{"formula": "Rh(NH2)3F3 + NH3 → Rh(NH2)4F2 + HF (gas-phase protonolysis)", "xc": "PW6B95-D3(BJ) on a saddle from the learned potential OrbMol-v2", "remark": "not checked against measurements; DFT didn't confirm this saddle; spin-contaminated", "relative electronic energy of the doublet TS (separated reactants = 0) [kJ mol⁻¹]": 81.4}
{"formula": "insertion reaction IrH(CO)4 + SiF2 → Ir(SiHF2)(CO)4 in the gas phase", "xc": "ωB97M-V on a saddle from the learned potential OrbMol-v2", "remark": "not checked against measurements; DFT didn't confirm this saddle", "electronic energy of the singlet transition state relative to the separated reactants [kJ mol⁻¹]": 175.4}
{"formula": "gas-phase oxidative addition TaHCp2 + Si2H6 → TaH(SiH3)2Cp2", "xc": "ωB97M-V on a saddle from the learned potential OrbMol-v2", "remark": "not checked against measurements; DFT didn't confirm this saddle; strong spin-orbit coupling is left out", "triplet-path TS energy relative to the isolated reactants (electronic, no ZPE) [kJ mol⁻¹]": 104.0}